{"formula": "W(110) (clean surface)", "case": "O atom (bonded to C, and to W of the surface) of intact adsorbed W(CO)6, areal coverage of 0.88 per square nanometer", "xc": "r2SCAN+rVV10", "remark": "partly dissociated, with a bond stretched by over 18%; at best metastable, as a reacted form is lower", "bond distance R(O–C) [Å]": 1.27, "bond length between adsorbate O and surface W [Å]": 2.14, "z − z(top heavy atom of the adsorbate-free surface) [Å]": 2.2}
{"formula": "clean monoclinic ZrO₂(-111) surface", "case": "O atom (in C4H9O; bonded to C, and to Zr of the surface; accepting an H bond from O) of reacted tBuOH (split into C4H9O (on Zr) and H (on O)), areal coverage of 0.75 per square nanometer", "xc": "r2SCAN+rVV10", "remark": "other products may be lower", "bond distance R(O–C) [Å]": 1.43, "bond length between adsorbate O and surface Zr [Å]": 2.00, "hydrogen-bond distance to the H of the donor O–H group [Å]": 1.64, "z − z(top heavy atom of the adsorbate-free surface) [Å]": 0.9}
{"formula": "hydroxylated monoclinic HfO₂(-111) surface (2.3 terminal OH/nm², 2.3 bridging OH/nm²)", "case": "O atom (in C3NiO3; bonded to C; one of 3 alike) of the adsorbed product of the step Ni(CO)4 → Ni(CO)3* + CO, areal coverage of 0.76 per square nanometer", "xc": "r2SCAN+rVV10", "remark": "the product may have lower forms", "bond distance R(O–C) [Å]": 1.14, "z − z(top heavy atom of the adsorbate-free surface) [Å]": 2.1}
{"formula": "hydroxylated α-Al₂O₃(0001) (15.3 bridging OH/nm²)", "case": "O atom (bonded to C and Ti; accepting 2 H bonds from O; one of 4 alike) of intact adsorbed Ti(OMe)4, areal coverage of 0.73 per square nanometer", "xc": "r2SCAN+rVV10", "bond distance R(O–C) [Å]": 1.41, "bond distance R(O–Ti) [Å]": 1.84, "shortest accepted hydrogen-bond distance r(H···A) with O as donor [Å]": 1.98, "z − z(top heavy atom of the adsorbate-free surface) [Å]": 2.4}